Simulation summary

r2SCAN+rVV10 run on unsupported (010) nanosheet comprising 6 cationic layers of orthorhombic Pca21-ZrO2, polar axis c, 2×1 cell, bare, doped with 1 Al for Zr and 1 interstitial H per 54 Å² cell, dopants in the second cation layer (remark: not checked against measurements) finished: layer-resolved mean bond-vector change on doping, cation layer 1 from the dopant side = 0.25 Å, layer-resolved mean bond-vector change on doping, cation layer 2 from the dopant side = 0.35 Å, layer-resolved mean bond-vector change on doping, cation layer 3 from the dopant side = 0.15 Å, layer-resolved mean bond-vector change on doping, cation layer 4 from the dopant side = 0.06 Å, layer-resolved mean bond-vector change on doping, cation layer 5 from the dopant side = 0.03 Å, layer-resolved mean bond-vector change on doping, cation layer 6 from the dopant side = 0.01 Å
r2SCAN+rVV10 run on free-standing (110)-cut membrane of rutile-structured SnO2 (P42/mnm) comprising 6 cationic layers, 2×1 cell, bare, doped with 2 N for O and 1 O vacancy per 43 Å² cell, dopants in the second cation layer (remark: not checked against measurements) finished: layer-resolved mean bond-vector change on doping, cation layer 1 from the dopant side = 0.23 Å, layer-resolved mean bond-vector change on doping, cation layer 2 from the dopant side = 0.51 Å, layer-resolved mean bond-vector change on doping, cation layer 3 from the dopant side = 0.05 Å, layer-resolved mean bond-vector change on doping, cation layer 4 from the dopant side = 0.01 Å, layer-resolved mean bond-vector change on doping, cation layer 5 from the dopant side = 0.01 Å, layer-resolved mean bond-vector change on doping, cation layer 6 from the dopant side = 0.01 Å
r2SCAN+rVV10 run on unsupported (010) nanosheet comprising 6 cationic layers of orthorhombic Pca21-ZrO2, polar axis c, 2×1 cell, bare, doped with 1 Ge for Zr per 54 Å² cell, dopants in the middle layers (remark: not checked against measurements) finished: mean change on doping in the bond vectors of cation layer 1, counted from the surface, mean of both faces = 0.10 Å, mean change on doping in the bond vectors of cation layer 2, counted from the surface, mean of both faces = 0.21 Å, mean change on doping in the bond vectors of cation layer 3, counted from the surface, mean of both faces = 0.41 Å
r2SCAN+rVV10 run on a free-standing (101) film of 6 cation layers cut from tetragonal (P42/nmc) ZrO2, indexed on a 3.6 × 3.6 × 5.2 Å cell, bare, doped with 2 Y for Zr and 1 O vacancy per 45 Å² cell, dopants in the second cation layer (remark: not checked against measurements) finished: layer-resolved mean bond-vector change on doping, cation layer 1 from the dopant side = 0.53 Å, layer-resolved mean bond-vector change on doping, cation layer 2 from the dopant side = 0.31 Å, layer-resolved mean bond-vector change on doping, cation layer 3 from the dopant side = 0.10 Å, layer-resolved mean bond-vector change on doping, cation layer 4 from the dopant side = 0.04 Å, layer-resolved mean bond-vector change on doping, cation layer 5 from the dopant side = 0.02 Å, layer-resolved mean bond-vector change on doping, cation layer 6 from the dopant side = 0.01 Å
r2SCAN+rVV10 run on slab model of the monoclinic ZrO2 (001) surface (P21/c, free-standing, 6 cation layers), 2×1 cell, bare, doped with 2 Dy for Zr and 1 O vacancy per 54 Å² cell, dopants in the outermost cation layer (remark: not checked against measurements) finished: layer-resolved mean bond-vector change on doping, cation layer 1 from the dopant side = 0.66 Å, layer-resolved mean bond-vector change on doping, cation layer 2 from the dopant side = 0.30 Å, layer-resolved mean bond-vector change on doping, cation layer 3 from the dopant side = 0.14 Å, layer-resolved mean bond-vector change on doping, cation layer 4 from the dopant side = 0.07 Å, layer-resolved mean bond-vector change on doping, cation layer 5 from the dopant side = 0.05 Å, layer-resolved mean bond-vector change on doping, cation layer 6 from the dopant side = 0.04 Å
r2SCAN+rVV10 run on slab model of the monoclinic HfO2 (-111) surface (P21/c, free-standing, 6 cation layers), bare, doped with 1 N for O and 1 F for O per 44 Å² cell, dopants in the second cation layer (remark: not checked against measurements) finished: layer-resolved mean bond-vector change on doping, cation layer 1 from the dopant side = 0.13 Å, layer-resolved mean bond-vector change on doping, cation layer 2 from the dopant side = 0.13 Å, layer-resolved mean bond-vector change on doping, cation layer 3 from the dopant side = 0.03 Å, layer-resolved mean bond-vector change on doping, cation layer 4 from the dopant side = 0.01 Å, layer-resolved mean bond-vector change on doping, cation layer 5 from the dopant side = 0.00 Å, layer-resolved mean bond-vector change on doping, cation layer 6 from the dopant side = 0.00 Å
r2SCAN+rVV10 run on isolated slab with 6 metal-atom layers built from bulk antipolar Pbca ZrO2 in the (001) orientation, indexed on a 10.1 × 5.3 × 5.1 Å cell, bare, doped with 2 Gd for Zr and 1 O vacancy per 53 Å² cell, dopants in the outermost cation layer (remark: not checked against measurements; includes a lasting rearrangement of the host) finished: layer-resolved mean bond-vector change on doping, cation layer 1 from the dopant side = 0.76 Å, layer-resolved mean bond-vector change on doping, cation layer 2 from the dopant side = 0.35 Å, layer-resolved mean bond-vector change on doping, cation layer 3 from the dopant side = 0.14 Å, layer-resolved mean bond-vector change on doping, cation layer 4 from the dopant side = 0.03 Å, layer-resolved mean bond-vector change on doping, cation layer 5 from the dopant side = 0.02 Å, layer-resolved mean bond-vector change on doping, cation layer 6 from the dopant side = 0.01 Å
r2SCAN+rVV10 run on slab model of the monoclinic ZrO2 (-111) surface (P21/c, free-standing, 6 cation layers), bare, doped with 1 La for Zr and 1 interstitial H per 44 Å² cell, dopants in the outermost cation layer (remark: not checked against measurements) finished: layer-resolved mean bond-vector change on doping, cation layer 1 from the dopant side = 0.29 Å, layer-resolved mean bond-vector change on doping, cation layer 2 from the dopant side = 0.08 Å, layer-resolved mean bond-vector change on doping, cation layer 3 from the dopant side = 0.02 Å, layer-resolved mean bond-vector change on doping, cation layer 4 from the dopant side = 0.01 Å, layer-resolved mean bond-vector change on doping, cation layer 5 from the dopant side = 0.00 Å, layer-resolved mean bond-vector change on doping, cation layer 6 from the dopant side = 0.00 Å